DFT results

Formula & Functional & Remark & Result \\
\hline
single Mg adatom at a close-packed step of Al(100) & transition-state theory on RPBE with r²SCAN+rVV10's prefactor & the same calculation in r2SCAN+rVV10 missed its lab check on barriers; the prefactor is assumed, and may be tenfold off & exchange rate per path for step descent at 25 °C 500000 s⁻¹; exchange rate per path for step descent at 100 °C 1.4e+07 s⁻¹; exchange rate per path for step descent at 250 °C 6e+08 s⁻¹; exchange rate per path for step descent at 400 °C 4.9e+09 s⁻¹ \\
single Hf adatom at a close-packed step of Pt(100) & transition-state theory on PBEsol with r²SCAN+rVV10's prefactor & the same calculation in r2SCAN+rVV10 missed its lab check on barriers; the adatom is metastable, as it's lower once it enters or rearranges the surface; the prefactor is assumed, and may be tenfold off & exchange rate per path for step descent at 25 °C 480 s⁻¹; exchange rate per path for step descent at 100 °C 43000 s⁻¹; exchange rate per path for step descent at 250 °C 7.2e+06 s⁻¹; exchange rate per path for step descent at 400 °C 1.2e+08 s⁻¹ \\
single Fe adatom at a triangular-microfacet step edge (B step) on the (111) face of Cu & transition-state theory on PBEsol with r²SCAN+rVV10's prefactor & the same calculation in r2SCAN+rVV10 missed its lab check on barriers; the prefactor is assumed, and may be tenfold off; only a scale, as the barrier is under 3 kT & exchange rate per path for step descent at 100 °C 1.2e+11 s⁻¹; exchange rate per path for step descent at 250 °C 2.8e+11 s⁻¹; exchange rate per path for step descent at 400 °C 4.4e+11 s⁻¹ \\
a single Sb adatom at an A step (with a square microfacet) of Au(111) & transition-state theory on r²SCAN+rVV10 & this method missed its lab check on barriers; the prefactor is assumed, and may be tenfold off; only a scale, as the barrier is under 3 kT & exchange rate per path for step descent at 400 °C 2.2e+11 s⁻¹ \\
lone Bi adatom at a square-microfaceted A step on Ag(111) & transition-state theory on PBEsol with r²SCAN+rVV10's prefactor & the same calculation in r2SCAN+rVV10 missed its lab check on barriers; the prefactor is assumed, and may be tenfold off & exchange rate per path for step descent at 25 °C 1.4e+10 s⁻¹; exchange rate per path for step descent at 100 °C 3.5e+10 s⁻¹ \\